Crystal  Symmetry  System  Method  Remark  Result
SiO<sub>2</sub> (amorphous, 4.1 surface OH per nm²)  -  C atom (in C6H18N3Sn; bonded to 3 H and N; one of 6 alike) of the adsorbed product of the step O-H* + Sn(NMe2)4 → O-Sn(NMe2)3* + HNMe2, surface coverage 0.69 nm⁻²  PBEsol ΔSCF on r2SCAN+rVV10 geometries  not checked against measurements; one small patch, and a learned potential made the glass; the surface is metastable, as it has a lower form; the product may have lower forms  shift in C 1s binding energy from that of C bonded to 3 H and N in tetrakis(dimethylamido)tin(IV) vapour 0.40 eV
CH<sub>2</sub>CH* + O* → CH<sub>2</sub>C* + OH* step on the (100) surface of Ir  -  -  rev-vdW-DF2  this method missed its lab check  activation barrier with respect to the separately adsorbed reactants 0.78 eV
Pca2₁ ZrO<sub>2</sub> with 12.5% Ga on cation sites, compensated by vacancies on 3.12% of O sites  -  +2% biaxial strain relative to the polar phase's (001) plane, lowest-energy orientation for this phase, one Zr<sub>28</sub>Ga<sub>4</sub>O<sub>62</sub> SQS cell  DFT-LDA  not checked against measurements; the best-oriented polar phase is strongly distorted  ΔE relative to the m-phase film 24.6 meV per formula unit
wurtzite GaN  -  manganese atom occupying a gallium lattice site complexed with a zinc atom occupying a gallium lattice site (MnGa–ZnGa), charge -1, spin 2, about Cs symmetry, nucleus: Mn with 4 N at 1.89 to 2.01 Å, part of the defect and with the most spin  HSE06 hybrid DFT  transition-metal guests' couplings missed their lab check; the orbital term is left out, and may be large  ⁵⁵Mn Fermi contact parameter -103 MHz; ⁵⁵Mn anisotropic hyperfine coupling b (A∥ = a + 2b) -21.7 MHz
GaAs (gallium arsenide)  F-43m  substitutional C on the Ga site at the Ga core of the undissociated 60° dislocation, Burgers vector 1/2⟨110⟩, line along ⟨110⟩, glide plane (111), core structure: glide set, with a 5/7 ring and a single period, one defect per 16.0 Å of line  HSE06 on r2SCAN geometries  not checked against measurements  most stable charge state at the dislocation core with the Fermi level at mid-gap 0.00 e; most stable charge state in the bulk with the Fermi level at mid-gap 1 e; (0/-1) transition level above the bulk valence band maximum for the defect at the dislocation core 0.77 eV; charge transition level ε(+1/0) in the bulk, relative to the VBM 1.20 eV; charge transition level ε(0/-1) in the bulk, relative to the VBM 1.21 eV
clean GaP(110) slab  -  etch step COF2(g) → COF (on 1 P) + F (on 1 Ga) (COF2 breaking its C-F bond), surface area of 1.25 nm² per cell  r2SCAN+rVV10  the path starts from an adduct; the saddle covers only a later part of the step  ZPE(TS) − ZPE(adsorbed state) -0.03 eV
gaseous InH2F  -  name: fluorodihydridoindium  G0W0@ωB97X-D3(BJ)//ωB97X-D3(BJ)  not checked against measurements  negative of the energy of occupied level 2 relative to vacuum, counted from the highest, degenerate levels grouped 12.7 eV; negative of the energy of occupied level 3 relative to vacuum, counted from the highest, degenerate levels grouped 13.1 eV; negative of the energy of occupied level 4 relative to vacuum, counted from the highest, degenerate levels grouped 13.3 eV; negative of the energy of occupied level 5 relative to vacuum, counted from the highest, degenerate levels grouped 15.4 eV; negative of the energy of occupied level 6 relative to vacuum, counted from the highest, degenerate levels grouped 25.5 eV; negative of the energy of occupied level 7 relative to vacuum, counted from the highest, degenerate levels grouped 34.1 eV
tetragonal (P42/nmc) Hf<sub>0.5</sub>Zr<sub>0.5</sub>O<sub>2</sub> co-doped with 6.25 at.% Si and 6.25 at.% Ce (cation basis)  -  no applied stress, one SQS realization with cell contents Hf<sub>14</sub>Zr<sub>14</sub>Si<sub>2</sub>Ce<sub>2</sub>O<sub>64</sub>  DFT-LDA  not checked against measurements; the tetragonal cell is distorted, and is tetragonal only on average; the atoms moved further after the cell was relaxed, which leaves some stress  calculated E<sub>g</sub> (counting any defect levels) 2.1 eV
pristine Mo(110) slab  -  band of the torsion of CH3 bonded to three Mo (mixed with the rock of CH3 bonded to three Mo; one mode per cell) at the reacting site after the step AlMe3 → AlMe2* + Me*, in-plane cell area of 1.1 nm²  GGA-PBEsol  not checked against measurements; the product may have lower forms  absolute IR intensity A per cell (E-field perpendicular to the surface) 0.0 km/mol
short-circuited Mo(110)/wurtzite Al<sub>0.67</sub>Sc<sub>0.33</sub>N(0001)/Mo(110) capacitor  -  8 cation planes thick, ordered alloy with zigzag chains of the rarer cation, bcc Mo strained to fit the film, single domain, with Ti in place of the metal of the electrode's first plane at its top interface, polarized away from the top interface  PBEsol on r2SCAN+rVV10 geometries  not checked against measurements  E<sub>z</sub> in the film (+z along the out-of-plane polarization) 4.9 MV/cm
rocksalt MgO  -  boron atom occupying a magnesium lattice site complexed with a nitrogen atom occupying an oxygen lattice site (BMg–NO), charge -2, atom: N with 1 B at 1.34 Å and 5 Mg at 2.07 to 2.18 Å, part of the defect  r2SCAN meta-GGA  -  net Bader charge on N in the ground state -2.39 e
zircon-type ZrSiO<sub>4</sub>  -  gallium atom occupying a silicon lattice site (GaSi)  r2SCAN with HSE06 band edges + a polaron self-interaction correction  such peaks were too low in GaN; this method missed its lab check on levels  vertical emission energy for radiative electron capture by the 0 state 4.22 eV
Zr-doped InP (F-43m, 6.1×10²⁰ cm⁻³, 3.12% of In sites substituted)  -  neutral dopants repeated periodically, r2SCAN-rVV10 lattice constants of the undoped host, site symmetry -42m, SOC neglected  TASK on r2SCAN geometries  not checked against measurements; another form is close in energy, and other methods may prefer it  Zr contribution to the conduction band minimum 0.2 %; CBM spin splitting (minority − majority) 0.012 eV
rutile SnO<sub>2</sub>  -  selenium atom occupying an oxygen lattice site (SeO), 1×10²⁰ cm⁻³ neutral defects, Se displaced from the lattice site after relaxation  PBEsol (partly with r2SCAN force constants) + T-matrix and Boltzmann transport  the same calculation in r2SCAN missed its lab check  mode-averaged phonon-defect scattering rate at ν = 1.5 THz 2.4 ns⁻¹; mode-averaged phonon-defect scattering rate at ν = 2 THz 15 ns⁻¹; mode-averaged phonon-defect scattering rate at ν = 3 THz 80 ns⁻¹; mode-averaged phonon-defect scattering rate at ν = 4 THz 73 ns⁻¹; mode-averaged phonon-defect scattering rate at ν = 6 THz 83 ns⁻¹; mode-averaged phonon-defect scattering rate at ν = 8 THz 130 ns⁻¹
breakdown of CCHCHCHC already adsorbed on platinum (111) into CHCHCHC* and adsorbed C  -  -  r2SCAN+rVV10//rev-vdW-DF2  the same calculation in rev-vdW-DF2 missed its lab check; the barrier may be too low, as DFT didn't follow the whole path  activation energy from the adsorbed reactant 1.47 eV
bilayer of SnSSe (Se-Sn-S from the bottom) on SnSSe (S-Sn-Se from the bottom) in AbC AbC stacking  -  stacking sequence read from the bottom up, capital letters denote anions  optB86b-vdW  not checked against measurements  E<sub>VBM</sub> − E<sub>vac</sub> (top side) -6.408 eV; CB edge position vs. top vacuum level -5.642 eV
Cl/Si(100)-(2×1) (1 ML, one Cl per dimer atom)  -  Si atom (in Cl2Si; bonded to 2 Cl, and to Cl and Si of the surface) of reacted SiCl2 (turned into Cl3Si (with Cl from the slab, on Si)), surface coverage 0.85 nm⁻²  r2SCAN ΔSCF on r2SCAN+rVV10 geometries  its lab check passed, but had no case like this; other products may be lower  Si 2p3/2 BE (vs. E<sub>vac</sub> of the adsorbate-free surface, one-point calibration to experiment) 107.69 eV; binding energy offset of the silicon 2p3/2 photoemission peak from the substrate's own peak 2.77 eV; ΔBE_initial(Si 2p3/2) vs. substrate peak 1.85 eV; final-state contribution to the Si 2p3/2 core-level shift relative to the substrate peak 0.92 eV
TiN (titanium nitride)  Fm-3m  close-packed step with a square microfacet (A-step) on the Ti termination of the (111) surface, for the 3-coordinate N atom (2.53 Å bond cutoff), (112) vicinal model, 6.9 Å terrace width, non-reconstructed one-layer step, energetically preferred edge termination in PBEsol halfway between the chemical potential limits, 3-coordinate N as its lowest-coordinated atom, nitrogen surplus of 1.3 atoms per edge repeat referenced to crystal and terraces  GGA-PBEsol  -  displacement u<sub>⊥</sub> from the bulk lattice site (normal to the vicinal plane, positive outwards) -0.17 Å; average change from bulk in the lengths of bonds to neighboring atoms -9.0 %
wurtzite ZnO  P63mc  Li on Zn's site next to interstitial Li, charge 0, Cs symmetry, local vibrational mode: the 3rd highest of 8, mostly of atoms other than the defect's Li and Li  r2SCAN meta-GGA  its lab check passed, but had no case like this; the structure may be metastable in r2SCAN; may lie within the host's longitudinal optical band  ω<sub>harm</sub> 590 cm^-1; harmonic vibrational wavenumber for ⁶Li replacing ⁷Li on both of the defect's Li atoms 596 cm^-1
a-InGaO (In:Ga = 3:1)  -  In atom (with a share of the trapped electrons; neighbours O at 2.09, 2.15, 2.16 and 2.27 Å; nearest metal In at 2.87 Å; 1.8 Å from the defect) at an O vacancy (charge 0; the missing O was bonded to 3 In and 1 Ga; nearest metals In at 1.8 Å, In at 2.0 Å, Ga at 2.1 Å, In at 2.7 Å and Ga at 3.7 Å)  LAK ΔSCF on r2SCAN geometries  not checked against measurements; a learned potential made the glass; it may ionize in a larger cell  In 3d XPS binding energy shift vs. the mean over In atoms in the defect-free film -0.58 eV
gaseous HfCl3(hmds)  -  name: (bis(trimethylsilyl)amido)trichlorohafnium  G0W0@ωB97X-D3(BJ)//ωB97X-D3(BJ)  not checked against measurements  negative of the energy of occupied level 7 relative to vacuum, counted from the highest, degenerate levels grouped 12.0 eV; negative of the energy of occupied level 8 relative to vacuum, counted from the highest, degenerate levels grouped 12.4 eV; negative of the energy of occupied level 9 relative to vacuum, counted from the highest, degenerate levels grouped 12.4 eV; negative of the energy of occupied level 10 relative to vacuum, counted from the highest, degenerate levels grouped 12.6 eV; negative of the energy of occupied level 11 relative to vacuum, counted from the highest, degenerate levels grouped 12.8 eV; negative of the energy of occupied level 12 relative to vacuum, counted from the highest, degenerate levels grouped 13.5 eV
proton bonded to O at the 180° domain wall on (110) in polar orthorhombic (Pca2₁) Hf<sub>0.5</sub>Zr<sub>0.5</sub>O<sub>2</sub>  -  in-register polar layers, opposite tetragonal pattern on each side, c-axis alternating cation layers, defect charge +1, non-polar parent-cell position (0.25, 0.75, 0.25), 3-fold-coordinated O site, 1 defect/74 Å² of wall, O traversing the cation plane during wall motion  r2SCAN on r2SCAN+rVV10 geometries  not checked against measurements; depends on the cell's width; uncorrected for its images' field, which can attract the wall  migration barrier for the domain-wall step through the defect, easier direction 0.181 eV; activation energy of the single wall step that crosses the defect, taken in the harder direction 0.273 eV; overall DW propagation barrier across the defect site (easier direction) 0.410 eV; highest overall energy barrier for domain-wall motion past the defect in the harder direction 0.411 eV
beta-Si<sub>3</sub>N<sub>4</sub>  -  niobium atom occupying a silicon lattice site (NbSi), charge -1, spin 1, about Cs symmetry, nucleus: Si with 4 N at 1.66 to 1.76 Å, 3.03 Å from the atom with the most spin, mean of 2 alike  DD-PBE0 on HSE06 geometries  the isotropic part lacks core polarization  ²⁹Si Fermi contact term -15.1 MHz; axial spin-dipolar term b of the ²⁹Si A-tensor (A∥ = a<sub>iso</sub> + 2b) -0.87 MHz
TaSi<sub>2</sub> (tantalum silicide)  P6<sub>2</sub>22  C40-type structure, tensile axis [2-1-10], uniaxial stress state  r2SCAN meta-GGA  -  lowest vibrational frequency of a small supercell strained 15% in tension (rigid translations removed, imaginary shown as negative) 1.14 THz
wet-etch step in which aqueous HF<sub>2</sub>⁻ breaks the Si-Ge bond of the SiGe cluster model Si(OH)F<sub>2</sub>-GeH<sub>3</sub>  -  3 additional explicit water molecules, 1 M etchant, associative mechanism  PBE0-D3(BJ)/SMD//B3LYP-D4  this method missed its lab check; the change with temperature is unreliable; ωB97M-V's barriers for Ge and SiGe are far above those from measured etch rates  log10 of the per-bond transition state theory rate in s⁻¹ at 80 °C in 1 M etchant 5.0
cubic Sc<sub>2</sub>O<sub>3</sub>  Ia-3  palladium atom occupying a scandium lattice site (PdSc), 8a site, CN = 6 (O), d<sub>avg</sub> = 2.12 Å  r2SCAN meta-GGA  the spin is unsure  N<sub>unpaired</sub> (q = +1) 0.0; N<sub>unpaired</sub> (q = 0) 1; N<sub>unpaired</sub> (q = -1) 2; N<sub>unpaired</sub> (q = -2) 1; N<sub>unpaired</sub> (q = -3) 0.0; local magnetic moment on the Pd atom in charge state 0, within its PAW sphere 0.62 Bohr magnetons
hydroxylated hexagonal La2O3(0001), with 10.0 OH per nm²  -  reaction O-H* + ZnEt2 → O-ZnEt* + C2H6 (first ligand exchange), 1.20 nm² cell  r2SCAN+rVV10  -  change in activation energy on including ZPE, with the adsorbed state as the initial state -0.09 eV; zero-point energy correction to the transition-state energy relative to the separated reactants -0.10 eV; ZPE correction to the adsorption energy of the unreacted adsorbed state -0.01 eV; change in zero-point energy from the separated reactants to the separated products 0.02 eV
4H-SiC  P6<sub>3</sub>mc  germanium atom occupying a silicon lattice site complexed with silicon on the carbon site (GeSi–SiC), hk configuration, Si(h) and C(k) sites, total magnetic moment 1 μ_B for q = +1 and 0 μ_B for q = 0  HSE06 + one-dimensional multiphonon theory  the same atoms are lower as another defect; near or past the s-wave limit, so it only shows fast capture; such values missed their lab check badly, and real capture can be far faster  σ<sub>p</sub> (direct multiphonon, 300 K, q = 0) 3.7e-14 cm²; σ<sub>p</sub> (direct multiphonon, 150 K, q = 0) 5.3e-14 cm²; σ<sub>p</sub> (direct multiphonon, 450 K, q = 0) 2.9e-14 cm²; hole capture coefficient C<sub>p</sub> at 300 K by direct multiphonon capture, initial charge state 0 3.4e-07 cm³/s; activation energy of the hole capture cross section near 300 K for charge state 0 -0.01 eV
theta-Al<sub>2</sub>O<sub>3</sub>  -  nitrogen atom occupying an oxygen lattice site (NO), charge +2, at a 3-fold site of O, C1 symmetry, atom: the defect's N, with 1 O and 2 Al as neighbours  r2SCAN meta-GGA  -  largest eigenvalue of the on-site force-constant matrix (all other atoms held fixed) 34.0 eV/Å²; on-site force constant along the intermediate principal axis (all other atoms fixed) 21.2 eV/Å²; lowest eigenvalue of the single-atom Hessian (all other atoms frozen) 7.95 eV/Å²
hydroxylated m-HfO<sub>2</sub>(001) slab with 7.6 bridge-bonded OH per nm² of surface  -  surface Hf atom (bonded to 6 O, and to C of the adsorbate; 1.2 Å below the adsorbate-free surface's top heavy atom) beside intact adsorbed HfCp(NMe2)3, surface coverage 0.95 nm⁻²  HSE06 ΔSCF on r2SCAN+rVV10 geometries  its lab check passed, but had no case like this; partly dissociated, with a bond stretched by over 18%; its calibration, in a metal, may not carry over; at best metastable, as a reacted form is lower; less sure for a transition metal in a compound  Hf 4f7/2 BE (vs. E<sub>vac</sub> of the adsorbate-free surface, one-point calibration to experiment) 21.09 eV
Cl atom transfer from adsorbed Al(CH<sub>3</sub>)<sub>3</sub>Cl to the Al-terminated Ni<sub>2</sub>Al<sub>3</sub>(10-11) surface, leaving Al(CH<sub>3</sub>)<sub>3</sub>*  -  -  harmonic transition-state theory on r2SCAN+rVV10//rev-vdW-DF2  the same calculation in rev-vdW-DF2 missed its lab check on barriers; the saddle has no imaginary mode on a rigid slab; an earlier saddle may be higher  log10 k<sub>f</sub>(200 °C) in s⁻¹ 10.3; log10 k<sub>f</sub>(300 °C) in s⁻¹ 10.5; log10 k<sub>f</sub>(400 °C) in s⁻¹ 10.6; log10 of the reverse rate coefficient in s⁻¹ per surface site at 300 °C, for unit coverages of the reacting species 7.5
Ag  Fm-3m  Hf solute  RPBE on r2SCAN geometries  the same calculation in r2SCAN missed its lab check on differences between solutes  Q<sub>vac</sub> (equilibrium, from the most stable site) 1.54 eV